Computed values

Compound & Space group & System & Functional & Defect formation energy [eV] \\
\hline
UNi2P2 & I4/mmm & neutral P vacancy, 25-atom cell, from the pure elements & PBEsol & 2.58 \\